Computed values

| compound | symmetry | case | theory | remark | result |
|---|---|---|---|---|---|
| Q³ α-cristobalite SiO2(101) surface (4.9 SiOH nm⁻²) | - | band of the symmetric C-H stretch of CH3 bonded to N (one mode per cell) at the reacting site before the step O-Hf(NEtMe)(OH)2* + H2O → O-Hf(OH)3* + HNEtMe (earlier: Hf(NEtMe)4 binds at O-H and loses NEtMe as HNEtMe, then H2O replaces the grafted group's NEtMe with OH, releasing HNEtMe (twice)), cell area 1.6 nm² | DFT-PBEsol | such values missed their lab check in r2SCAN+rVV10 | harmonic frequency 2874 cm^-1 |
| cubic yttrium oxide | Ia-3 | nitrogen-for-oxygen substitution, charge +4, C1 symmetry, local vibrational mode: the highest of 3 | HSE06 at r²SCAN's lattice | its lab check passed, but had no case like this | harmonic vibrational frequency 1148 cm^-1 |
| 3C-gallium phosphide | - | defect pair of a nitrogen-for-phosphorus substitution and a tellurium-for-phosphorus substitution, charge +1, Cs symmetry, local vibrational mode: the 2nd highest of 3 | DFT-r2SCAN | - | harmonic vibrational frequency 474 cm^-1; harmonic vibrational frequency (64-site supercell, single k-point) 489 cm^-1; harmonic vibrational frequency with the defect's ¹⁴N replaced by ¹⁵N 460 cm^-1 |
| bare Ru(0001) | - | band of the Si-C stretch of CH3 bonded to Si (one mode per cell) at the reacting site after the step SiHMe3 → SiMe3* + H*, 1.0 nm² cell | rev-vdW-DF2 | such values missed their lab check in r2SCAN+rVV10; the product may have lower forms | harmonic frequency 649 cm^-1 |
| uncovered (110) face of molybdenum | - | band of the rock of CH3 bonded to N (the highest in wavenumber of 4 such; one mode per cell) at the reacting site before the step NMe2* → MeN=CH2* + H* (earlier: NMe2 is adsorbed alone), cell area 1.1 nm² | rev-vdW-DF2 | such values missed their lab check in r2SCAN+rVV10 | harmonic frequency 1157 cm^-1 |
| amorphous InGaZnO4 with 6.9 OH per nm² | - | band of the O-H stretch of hydrogen-bonded OH bonded to Ga and In (one mode per cell) at the reacting site before the step O-H* + MoO2Cl2 → O-MoO2Cl* + HCl, 1.2 nm² cell | r²SCAN+rVV10 | such values missed their lab check in r2SCAN+rVV10; one small patch, and a learned potential made the glass | harmonic frequency 3369 cm^-1; ν̃_harm with H replaced by ²H 2458 cm^-1 |
| silicon (001) (clean, 2x1 reconstruction) | - | band of the antisymmetric stretch of H bonded to Si and Sn (one mode per cell) at the reacting site after the step SnH4(g) → SnH3* + H* (at neighbouring atoms of two dimers in one row (bare Si and bare Ge)), cell area 2.4 nm² | DFT-PBEsol | the product may have lower forms | harmonic frequency 1321 cm^-1 |
| hydroxylated monoclinic HfO2(-111), with 2.3 terminal OH and 2.3 bridging OH per nm² | - | band of the bend of OH bonded to Hf (one mode per cell) at the reacting site before the step O-H* + Ru(EtCp)(dmpd) → O-Ru(EtCp)* + Hdmpd (dmpd = 2,4-dimethylpentadienyl), 1.3 nm² cell | DFT-PBEsol | such values missed their lab check in r2SCAN+rVV10 | harmonic frequency 686 cm^-1 |
| wurtzite GaN | P63mc | Li on Ga's site next to Mg on Ga's site, charge -1, C1 but nearly Cs symmetry, local vibrational mode: the 3rd highest of 5, mostly of atoms other than the defect's Li, in a phonon gap | DFT-r2SCAN | its lab check passed, but had no case like this; a nearby empty level may soften the modes too much | harmonic vibrational frequency 411 cm^-1; harmonic frequency with ⁶Li replacing ⁷Li at the defect's Li site 413 cm^-1; mode wavenumber in the harmonic approximation (one N 2.17 Å from the defect's Li labelled as ¹⁵N rather than ¹⁴N) 404 cm^-1 |
| β-phase Si3N4 (10-10) surface with areal densities of 4.5 NH2/nm² and 4.5 NH/nm² | - | band of the rock of CH3 bonded to Si (mixed with the antisymmetric Si-C stretch of CH3 bonded to Si; motion of the slab's own bonds; the 3rd highest in wavenumber of 3 such; 2 modes per cell) at the reacting site after the step N-H* + SiMe3(NMe2) → N-SiMe3* + HNMe2, cell area 1.3 nm² | rev-vdW-DF2 | such values missed their lab check in r2SCAN+rVV10; the product may have lower forms; less sure, as it couples to atoms that were held | intensity-weighted average harmonic wavenumber 653 cm^-1 |